[RPBE] AuHf (P4/nmm, tetragonal): volume per atom = 20.1 Å^3/atom